r2SCAN predicts that Mn₃FeCoGe₃ (space group P6₃22) has a computed E_gap of 0.0 eV.
HSE06 predicts that a (001)-oriented surface of Mg₅In₆Ga (space group Immm) (film 6.7 angstroms in thickness) has a computed E_gap of 0.0 eV.
B3PW91 predicts that Cd₃Hg₃S₂Se₄ (space group P1) has a computed E_gap of 1.1 eV.
r2SCAN predicts that the (100) surface of Ta3WMo (space group C2/m) (13.1 Å film) has a computed E_gap of 0.0 eV.
r2SCAN+SOC gives Ba4MgIn (space group P4/mmm) a computed E_gap of 0.0 eV.
PBEsol predicts that Y2Ag2Mg2Ga (space group Cm) has a computed E_gap of 0.0 eV.
HSE06 predicts that a (110)-oriented surface of Sr₅AgZn₄ (space group P4/mmm) (film 8.1 angstroms in thickness) has a computed E_gap of 0.0 eV.
HISS predicts that Cd₄HgS₄Se (space group Imm2) has a computed E_gap of 1.8 eV.
HSE12s gives a (112̄0)-oriented surface of Hf₃ZrN₃ (space group R3m) (film 4.8 angstroms in thickness) a computed E_gap of 0.0 eV.
GW (G₀W₀@r2SCAN) predicts that MgMnTe₂ (space group P4̄m2) (remark: not the ground state) has a computed E_gap of 2.7 eV.
HISS predicts that a (001)-oriented surface of SrAg₂Te₂ (space group C2/c) (film 13.5 angstroms in thickness) has a computed E_gap of 2.0 eV.
PBEsol+DMFT predicts that NbSnS₂Se₂ (space group C2/m) has a computed E_gap of 0.0 eV.
HSE06 gives a (001)-oriented surface of SrMg₂Pt (space group Cmcm) (film 12.2 angstroms in thickness) a computed E_gap of 0.0 eV.
HSE06 predicts that Ca₂Pt₂GaSn₃ (space group Cm) has a computed E_gap of 0.0 eV.
r2SCAN gives a (110)-oriented surface of TaRhCuGa (space group F4̄3m) (film 10.8 angstroms in thickness) a computed E_gap of 0.0 eV.
HSE06 gives BaPb₅HfO₈ (space group Immm) a computed E_gap of 1.7 eV.